{"formula": "Y3Ag3Ga8", "sg": "Immm", "xc": "r2SCAN meta-GGA", "V/N [Å^3/atom]": 18.8}